First-principles data

According to r2SCAN+rVV10, cation–anion codoped Pca2₁ Hf0.5Zr0.5O2 (Al on 6.25% of cation sites, H on 3.12% of anion sites) (stress-free, one quasi-random Hf15Zr15Al2O62H2 cell, single domain, axis 1 the long one and 3 along the polarization as counted from fluorite) (remark: not checked against measurements) has a piezoelectric tensor element e33 of -1.54 C/m2, a piezoelectric tensor element e31 of -1.61 C/m2, a piezoelectric tensor element e32 of -1.53 C/m2, a piezoelectric tensor element e15 of -0.27 C/m2 and a piezoelectric tensor element e24 of 0.75 C/m2.
According to r2SCAN+rVV10, wurtzite ZnO with S on 8.33% of the anion sites (stress-free, Zn48O44S4 cell, single domain) (remark: not checked against measurements) has a piezoelectric tensor element e33 of 1.25 C/m2, a piezoelectric tensor element e31 of -0.62 C/m2, a piezoelectric tensor element e15 of -0.50 C/m2 and an effective e31 of a clamped film of -1.25 C/m2.
According to r2SCAN, cation–anion codoped Pca2₁ HfO2 (Y on 6.25% of cation sites, H on 3.12% of anion sites) (stress-free, one quasi-random Hf30Y2O62H2 cell, single domain, axis 1 the long one and 3 along the polarization as counted from fluorite) (remark: not checked against measurements) has a piezoelectric tensor element e33 of -1.22 C/m2, a piezoelectric tensor element e31 of -1.67 C/m2, a piezoelectric tensor element e32 of -1.40 C/m2, a piezoelectric tensor element e15 of -0.25 C/m2 and a piezoelectric tensor element e24 of 0.58 C/m2.
At the r2SCAN level, cation-codoped polar orthorhombic ZrO2 containing Ge (6.25% of cation sites) and Sn (6.25% of cation sites) (stress-free, one quasi-random Zr28Ge2Sn2O64 cell, single domain, axis 1 the long one and 3 along the polarization as counted from fluorite) (remark: not checked against measurements; the polar phase is strongly distorted) shows a piezoelectric tensor element e33 of -2.55 C/m2, a piezoelectric tensor element e31 of -3.39 C/m2, a piezoelectric tensor element e32 of -2.62 C/m2, a piezoelectric tensor element e15 of -0.56 C/m2 and a piezoelectric tensor element e24 of 0.88 C/m2.
According to r2SCAN, wurtzite GaN co-doped with Be (4.17% of cation sites) and Si (4.17% of cation sites) (stress-free, one quasi-random Ga44Be2Si2N48 cell, single domain) (remark: not checked against measurements) has a piezoelectric tensor element e33 of 0.68 C/m2, a piezoelectric tensor element e31 of -0.38 C/m2, a piezoelectric tensor element e15 of -0.25 C/m2 and an effective e31 of a clamped film of -0.54 C/m2.
At the HSE06 level, wurtzite ZnO with Na on 16.7% of the cation sites and Y on 16.7% of the cation sites (stress-free, one quasi-random Zn32Na8Y8O48 cell, single domain) (remark: not checked against measurements; functionals disagree widely) shows a piezoelectric tensor element e33 of 2.28 C/m2.
At the PBEsol level, polar orthorhombic (Pca21) Hf0.25Zr0.75O2 with Ti on 6.25% of the cation sites (stress-free, one quasi-random Zr23Hf7Ti2O64 cell, single domain, axis 1 the long one and 3 along the polarization as counted from fluorite) (remark: not checked against measurements) shows a piezoelectric tensor element e33 of -1.79 C/m2, a piezoelectric tensor element e31 of -2.37 C/m2, a piezoelectric tensor element e32 of -2.11 C/m2, a piezoelectric tensor element e15 of -0.44 C/m2 and a piezoelectric tensor element e24 of 0.75 C/m2.
At the HSE06 level, wurtzite ZnS doped with 41.7% Mg on the cation sites (stress-free, one quasi-random Zn28Mg20S48 cell, single domain) (remark: not checked against measurements) shows a piezoelectric tensor element e33 of 0.36 C/m2, a piezoelectric tensor element e31 of -0.19 C/m2, a piezoelectric tensor element e15 of -0.15 C/m2 and an effective e31 of a clamped film of -0.32 C/m2.
At the LDA level, polar orthorhombic (Pca21) HfO2 with Ca on 3.12% of the cation sites and Ta on 6.25% of the cation sites (stress-free, one quasi-random Hf29Ta2CaO64 cell, single domain, axis 1 the long one and 3 along the polarization as counted from fluorite) (remark: not checked against measurements) shows a piezoelectric tensor element e33 of -1.44 C/m2, a piezoelectric tensor element e31 of -1.31 C/m2, a piezoelectric tensor element e32 of -1.35 C/m2, a piezoelectric tensor element e15 of -0.15 C/m2 and a piezoelectric tensor element e24 of 0.73 C/m2.